First-principles data

PdAu3In (Cmcm), (010) surface, 10.7 Å film / HSE06 hybrid DFT / workfunction 4.79 eV
tetragonal intermetallic Nb6WRh (I4/mmm) / HSE06 hybrid DFT / density of states N(E) averaged over approximately E_F ± 0.4 eV 0.577 states/eV per atom
delta-Pd2Al3 (P-3m1), Ni substituting for Al (11-fold site), 1 in 27 / r2SCAN meta-GGA / density of states N(E) averaged over approximately E_F ± 0.4 eV 0.282 states/eV per atom
AlB2-type TiB2 (P6/mmm) / PBEsol+DMFT / largest paramagnetic-state d-shell local moment at long times 0.047 Bohr magnetons / maximum instantaneous local moment of a d shell 1.551 Bohr magnetons
tetragonal intermetallic Ni3AuZn2 (P4/mmm), (110) surface, film thickness 5.9 Å / DFT (PBEsol) / specific surface energy 1.76 J m-2
In3GaP4 (P-4m2), Pb substituting for Ga, 1 in 4 / r2SCAN meta-GGA / unit-cell edge length a 4.141 Å / c-axis lattice parameter 11.67 Å / ⟨d⟩ from the doped site to its 4 NNs 2.700 Å / volumetric strain based on volume per atom 2.863 %
monoclinic calcium cadmium iodide Ca2CdI6 (C2/m), neutral V_I (next to 2 Ca and 1 Cd), 27 atoms/cell / r²SCAN+rVV10 / computed largest spacing between adjacent energy levels near the Fermi level 1.419 eV / computed gap between the highest occupied and lowest unoccupied levels 0.476 eV
tetragonal intermetallic Pt4Au5 (I4/mmm), neutral H_i, 27-atom simulation cell, Pt-rich chemical potentials / rev-vdW-DF2 (remark: doubtful: it includes the strain energy of another functional's geometry) / formation enthalpy 0.43 eV
tetragonal Ga5As4Sb (I-4) / HSE06 hybrid DFT / computed largest spacing between adjacent energy levels near the Fermi level 1.173 eV / computed gap between the highest occupied and lowest unoccupied levels 1.173 eV
rhombohedral intermetallic Hf2V3Pt (R-3m), neutral Pt_V, 24 atoms/cell / DFT (PBEsol) / density of states N(E) averaged over approximately E_F ± 0.4 eV 0.915 states/eV per atom
orthorhombic intermetallic VW5Mo6 (Immm) / PET-OMAD-S (machine-learned potential) / G_Hill 104.0 GPa / Hill-averaged Young's modulus 276.4 GPa / Hill-averaged Poisson ratio 0.329 / polycrystalline P-wave velocity 5.398 km/s / polycrystalline shear wave velocity 2.727 km/s / Debye temperature from elastic constants 366.7 K
orthorhombic lithium neptunium oxide Li3NpO4 (Fmmm), Ag_Li (site 1 of 3), 1 out of 12 / SCAN+rVV10 / cell spin magnetic moment 8 Bohr magnetons / largest single-site spin moment (m_max) 2.216 Bohr magnetons
hexagonal intermetallic IrZnIn2 (P6_3/mmc), (0001) surface, film thickness 8.6 Å / DFT (PBEsol) / density of states N(E) averaged over approximately E_F ± 0.2 eV 0.486 states/eV per atom
A15 Mo3Ir / HSE06 hybrid DFT / density of states N(E) averaged over approximately E_F ± 0.4 eV 0.921 states/eV per atom
orthorhombic barium silver hafnium selenide BaAg2HfSe4 (I222), (001) surface, film thickness 12.7 Å / HSE06 hybrid DFT / computed electronic band gap 2.12 eV
CdZn2STe2 (P3m1), (11-20) surface, 4.2 Å film / DFT (PBEsol) / specific surface energy 0.29 J m-2
tetragonal intermetallic Sc2PdAu (P4/mmm), (110) surface, film thickness 4.7 Å / r2SCAN meta-GGA / avg. NN distance r_NN 2.683 Å / slab thickness between the outermost nuclei 2.365 Å / shortest interatomic contact 2.653 Å
NbV2Mo (P4/mmm), neutral Nb-on-Mo antisite, 32-atom cell / HSE06 hybrid DFT / density of states N(E) averaged over approximately E_F ± 0.4 eV 1.099 states/eV per atom
hexagonal intermetallic Mg6Y2Zr (P6/mmm), neutral H_i, 27 atoms/cell / DFT-LDA / density of states N(E) averaged over approximately E_F ± 0.4 eV 0.745 states/eV per atom
monoclinic Ga7AlP7As (Cm), neutral P_Ga (site 3 of 7), vs. pure elements, 32 atoms/cell / r2SCAN meta-GGA (remark: doubtful) / formation enthalpy 3.02 eV
rhombohedral copper aluminum fluoride CuAlF6 (R-3) / MS-PBEl / largest single-site spin moment (m_max) 1.208 Bohr magnetons
K2PtBr4 (P4/mmm), Se substituting for Br, 1 in 16 / r²SCAN+D3(BJ) / cell spin magnetic moment 1 Bohr magnetons
FeNiPt5 (Imm2) / EAM (force field) / polycrystalline shear wave velocity 1.898 km/s / Debye temperature from elastic constants 266.5 K
MgAg3, (0001) film, about 7 Å thick / HSE06 hybrid DFT / computed electronic band gap 0.00 eV
tetragonal intermetallic Pd2NiZn (P4/mmm), neutral V_Pd, 32 atoms/cell / DFT (PBEsol) / mean radial displacement of the defect's first coordination shell (positive outward) -0.120 Å / largest atomic shift in the host crystal 0.128 Å
monoclinic intermetallic YAg8Al4 (C2/m), Li_Ag (12-fold site), 1 out of 16 / SevenNet-0 (machine-learned potential) / energy of substitution -0.25 eV
orthorhombic intermetallic Mn2FePdNi8 (Amm2), neutral V_Ni (site 3 of 5), 24 atoms/cell / DFT (PBEsol) / density of states N(E) averaged over approximately E_F ± 0.4 eV 1.012 states/eV per atom / spin polarization near the Fermi level -4.89 % / cell spin magnetic moment 28.36 Bohr magnetons / largest single-site spin moment (m_max) 3.388 Bohr magnetons
monoclinic UB2O6 (C2/c) / r²SCAN+D3(BJ) / average spacing between adjacent layers 4.341 Å
WMoS3Se, Br_Se in a sheet, 1 out of 6 / r2SCAN meta-GGA (remark: doubtful) / workfunction 3.92 eV
orthorhombic cadmium lead tin sulfide Cd3Pb2Sn3S8 (Pmm2) / DFT-LDA (remark: doubtful: it includes the strain energy of another functional's geometry) / mixing energy relative to Pb5Sn3S8 and Cd5Sn3S8 in the Pmm2 structure 30.34 meV per atom
monoclinic CaCuAuSiSe4 (C2) / DFT (PBEsol) (remark: doubtful: the cell and its end members may not have kept one structure) / mixing energy relative to CaAu2SiSe4 and CaCu2SiSe4 in the I222 structure 5.948 meV per atom
Sr2In3 (Fdd2) / PET-OMAD-S (machine-learned potential) / V/N 30.8 Å^3/atom